First-principles data

Q: What does DFT-PBEsol give for La on the Si site (La_Si) in 4H-SiC (4H, site Si_k, charge 0, 2S = 1) (remark: from a small supercell, whose images affect the defect strongly; the force constants are rough; sensitive to a small gap between the defect's levels)?
A: The La–C stretching force constant for the nearest C atom is 9.3 eV/Å² and the radial force constant kr between La and each of the 2nd to 4th closest neighbouring C atoms is 9.4 eV/Å².